Computed values

With r2SCANh, we obtain for Ca8 Mg8 O32 Si5 Ti3 [Pm, No. 6] a formation energy per atom of -3.2 eV per atom.

With PBE, we obtain for quadruple perovskite calcium copper ruthenate a maximum atomic magnetic moment μ_max of 0.63 μ_B, a saturation magnetic polarisation Js of 0.23 T, a spin polarization ratio at the Fermi energy (absolute value) of 12 % and a ferromagnetic stabilization energy relative to the lowest competing magnetic order of 7 meV per magnetic atom.

With DD-r2SCANH, we obtain for B2 H7 K1 [C2, No. 5] a theoretical energy gap of 9.9 eV.

Calculations on Co2 Fe1 Mn1 [Fm-3m, No. 225] (transition: Curie) with PBE disordered spins, mean field yield a mean-field TC from the disordered local moment (DLM) state of 1653 K.

When RbNiCl3 (hexagonal, P63/mmc) is measured, the ordered moment is 1.5 μB (for Ni, 4.2 K). Calculations on RbNiCl3 (rubidium nickel trichloride) [Pm-3m, No. 221] with r2SCAN+rVV10 yield a maximum atomic magnetic moment μ_max of 1.52 μ_B, a saturation magnetic polarisation Js of 0.00 T and a ferromagnetic stabilization energy relative to the lowest competing magnetic order of -222 meV per magnetic atom.

With PBE, we obtain for Li2BeSi [F-43m] a magnetic moment of 0.0 Bohr magnetons per atom.

Calculations on Be4 F6 O1 [P2_1, No. 4] with r2SCAN yield a theoretical density of 2.64 g/cm^3, a ΔE vs. competing phases of 37 meV/atom and a cohesive energy Ec of 5.49 eV per atom.

With HSE06, we obtain for LiBeAs [P4/nmm] a magnetic moment of 0.0 Bohr magnetons per atom.

Calculations on P2Se3 (diphosphorus triselenide) [Cm, No. 8] with vdW-DF3-opt2 yield a theoretical density of 4.02 g/cm^3.

With r2SCAN, we obtain for Ti3Tc [Fm-3m] (no spin) a bulk modulus K of 156 GPa.

Calculations on Co7 Nb2 Pt11 [P4/mmm, No. 123] with r2SCAN yield a formation energy per atom of -0.3 eV per atom.

Calculations on LiVO3 (lithium metavanadate) [P2_1/m, No. 11] with r2SCAN+rVV10 yield a cell volume per atom of 11 Å^3/atom.

Calculations on AgInTe2 [P-4m2] with r2SCAN+rVV10 yield a shear modulus of 13 GPa and a Young's modulus of elasticity of 37 GPa.

With r2SCAN, we obtain for Li1 Mn1 Te2 [P3_121, No. 152] a maximum atomic magnetic moment μ_max of 4.20 μ_B, a saturation magnetic polarisation Js of 0.49 T, a spin polarization ratio at the Fermi energy (absolute value) of 89 % and a ferromagnetic stabilization energy relative to the lowest competing magnetic order of 76 meV per magnetic atom.

Calculations on Tl3VO4 (thallium(I) orthovanadate) [R3m, No. 160] (NM calculation) with r2SCAN yield a theoretical density of 7.76 g/cm^3 and a cohesive energy Ec of 4.43 eV per atom.

Calculations on Li7 O6 Pa1 [R3, No. 146] with r2SCAN yield a theoretical lowest direct bandgap of 3.92 eV.